Computed values

Bi(N3)3 (P-1); r²SCAN+rVV10; NN N–N separation 1.14 angstrom; closest Bi–N contact distance 2.36 angstrom